Calculated properties

Calculations on a dangling bond of N3≡Ga• type near the SiO2 interface with both polar faces of GaN (0.7 Å into the GaN from interface 1, the Ga face, (0001), of GaN against SiO2, total charge 0, reaction: Ga• + H2 → Ga-H + H) with LC-ωPBE (remark: one path at one site in one model; the released atom ends up bonded, not free; not checked against measurements) yield a final-state energy on the reaction path, measured from the unreacted neutral dangling bond and isolated H2 of 0.45 eV and a reaction energy from isolated reactants to isolated products of 1.00 eV. With LC-ωPBE, we obtain for a Si dangling bond back-bonded to three O atoms near the SiO2/Si(001) interface (3.1 Å into the amorphous SiO2 from interface 1, total charge 0, reaction: Si• + H2 → Si-H + H) (remark: one path at one site in one model; the products have a lower arrangement; the same calculation in HSE06 missed its lab check) a final-state energy on the reaction path, measured from the unreacted neutral dangling bond and isolated H2 of 0.23 eV. Calculations on a C DB backed by three Si atoms near the 4H-SiC(0001)/Al2O3 interface (0.9 Å into the 4H-SiC from interface 2, the C face, (000-1), of 4H-SiC against Al2O3, total charge 0, reaction: C• + H2 → C-H + H) with HSE06 (remark: one path at one site in one model; the released atom ends up bonded, not free; the products have a lower arrangement; this method missed its lab check) yield a final-state energy on the reaction path, measured from the unreacted neutral dangling bond and isolated H2 of 0.59 eV. Calculations on a •C≡Si_3 centre near the polar-face 4H-SiC/SiO2 interface (0.8 Å into the 4H-SiC from interface 2, the C face, (000-1), of 4H-SiC against SiO2, total charge 0, reaction: C• + H2 → C-H + H) with RPBE (remark: one path at one site in one model; the H2 is bound to the site; the released atom ends up bonded, not free; the same calculation in HSE06 missed its lab check) yield a final-state energy on the reaction path, measured from the unreacted neutral dangling bond and isolated H2 of 0.61 eV and a reaction energy from isolated reactants to isolated products of 0.52 eV.